Compound  Space group  System  Functional  Remark  Result
the gas-phase dissociation Nb(NtBu)F3⁻ → NbF3 + NtBu⁻  -  -  ωB97M-V//ωB97X-D3(BJ)  not checked against measurements; a ground state's spin is unsure  dissociation energy at 0 K 6.11 eV
bare Cu(111) versus amorphous SiO2 with 4.1 OH per nm²  -  initial uptake of methoxo(methyl)bis(methylcyclopentadienyl)hafnium after the inhibitor butylphosphonic acid (100 Pa; a full layer wherever it stays), precursor at 10 Pa  transition-state theory on r²SCAN+rVV10 (no better than guessing on published processes)  this method missed its lab check on sticking probabilities; first steps on ideal surfaces, not a film's selectivity; one patch of a glass that a learned potential made; the limits are for a further step that takes 1 s or no time; the reference surface relaxed to a lower form; the slab has a lower form; this approach missed its lab check on selectivity; uptake on Cu(111) is rough; uptake on SiO2 is rough  lower limit of log10 of the uptake rate on Cu(111) over that on SiO2 (150 °C) -32.8; lower limit of log10 of the uptake rate on Cu(111) over that on SiO2 (250 °C) -28.7; lower limit of log10 of the uptake rate on Cu(111) over that on SiO2 (350 °C) -26.0; upper limit of log10 of the uptake rate on Cu(111) over that on SiO2 (150 °C) -25.1; upper limit of log10 of the uptake rate on Cu(111) over that on SiO2 (250 °C) -20.0; upper limit of log10 of the uptake rate on Cu(111) over that on SiO2 (350 °C) -16.5
Al-terminated θ-CuAl2(110)/Cl/Al2-terminated θ-CuAl2(110) junction with 11.5 Cl atoms/nm²  -  bottom-to-top order, close-packed directions parallel  RPBE  the same calculation in r2SCAN missed its lab check; an idealized interface; a small or negative work is unsure; a lower structure may exist  work of separation (at the weakest cut) -0.01 J/m²
gaseous SnMe3(acac)⁻  -  doublet, anion of: (acetylacetonato)trimethyltin  ωB97X-D3(BJ)  -  Hirshfeld charge on the Sn atom 0.59 e; least positive Hirshfeld charge on one methyl ligand -0.27 e; most positive Hirshfeld charge on one methyl ligand -0.20 e; Hirshfeld charge on the acetylacetonato ligand -0.92 e; Hirshfeld spin population on the Sn atom 0.02; Hirshfeld spin population on each methyl ligand 0
tetragonal (P42/nmc) Hf0.5Zr0.5O2 with N on 1.56% of the anion sites and F on 1.56% of the anion sites  -  fully relaxed, single Hf16Zr16O62NF SQS  r²SCAN+rVV10  not checked against measurements  shortest edge of the pseudocubic cell 5.071 Å; middle edge of the pseudocubic cell 5.072 Å; longest edge of the pseudocubic cell 5.194 Å
HfO2/SiO2 on Si(001)  -  Si atom (bonded to 3 O at 1.63 to 1.66 Å and 1 Si at 2.39 Å; 1.3 Å from the defect's centre; 2.5 Å into the amorphous SiO2 from the Si/SiO2 interface at the channel's lower face) at an O vacancy (charge 0; 2.2 Å into the amorphous SiO2 from the Si/SiO2 interface at the channel's lower face) in a stack  r²SCAN ΔSCF on HSE06 geometries  atoms' shifts narrowly missed their lab check; one small model of the interface; the frozen core made Si's shifts 12% too large in test molecules  core-level Si 2p binding-energy shift (relative to the same atom without the defect) -0.70 eV
amorphous In-Ga-Zn oxide (In:Ga:Zn = 2:1:3)  -  In atom (with a share of the trapped electrons; neighbours O at 2.08, 2.09, 2.34 and 2.46 Å; nearest metal Ga at 2.62 Å; 2.65 Å from the defect) at interstitial H (charge -1; as a hydroxyl; nearest metals Zn at 2.4 Å, Zn at 2.5 Å, In at 2.6 Å, In at 2.6 Å and In at 2.7 Å)  r2SCAN  not checked against measurements; a learned potential made the glass; metals trap two of the electrons, and in HSE06 such forms are almost never as stable as charge +1; includes a lasting rearrangement of the glass; without the cell's charged background, about 0.2 eV higher per unit of positive charge; with the core hole its sign may differ  initial-state In 1s binding-energy shift (relative to its element's mean in the defect-free film) 0.51 eV; initial-state In 1s binding-energy shift (relative to the same atom without the defect) 0.12 eV
gas-phase dissociative electron attachment e⁻ + Al(NMe2) → Al + NMe2⁻  -  -  CCSD(T)//ωB97X-D3(BJ)  not checked against measurements  thermochemical threshold energy at 0 K 3.30 eV
Re2Al  I4/mmm  interstitial N  r²SCAN + defect scattering theory  not checked against measurements  residual resistivity in the dilute limit (averaged over directions) 15.6 μΩ cm per at.%; residual resistivity in the dilute limit (along a) 13.8 μΩ cm per at.%; residual resistivity in the dilute limit (along c) 19.2 μΩ cm per at.%
amorphous gallium zinc oxide with an atomic Ga:Zn ratio of 2:1  -  O atom (bonded to 3 Ga; 3.27 Å from the defect) at an O vacancy holding one H (charge -1; as H on metal; the missing O was bonded to 2 Ga and 1 Zn; nearest metals Ga at 1.4 Å, Zn at 1.5 Å, Ga at 2.1 Å, Zn at 3.1 Å and Ga at 3.3 Å)  HSE06 on r²SCAN geometries  such values missed their lab check; a learned potential made the glass; metals trap two of the electrons, and in HSE06 such forms are almost never as stable as charge +1  quadrupole coupling C_Q of ¹⁷O 5.66 MHz
amorphous indium gallium zinc oxide with an atomic ratio of In:Ga:Zn = 3:1:2  -  O atom (bonded to 1 In, 1 Ga and 1 Zn at 1.83 to 2.10 Å), undefected host, quenched structure no. 1  LAK on r²SCAN geometries  such values missed their lab check; a learned potential made the glass  quadrupole coupling C_Q of ¹⁷O 5.21 MHz
the reaction HCl* + O* → OH* + Cl* on Mo(110)  -  -  harmonic transition-state theory on RPBE//rev-vdW-DF2  no saddle, as the path falls straight to the products  log10 of the forward rate constant in s⁻¹ (200 °C, per site at unit coverages) 12.6; log10 of the forward rate constant in s⁻¹ (300 °C, per site at unit coverages) 12.6; log10 of the forward rate constant in s⁻¹ (400 °C, per site at unit coverages) 12.6; log10 of the backward rate constant in s⁻¹ (300 °C, per site at unit coverages) 4.9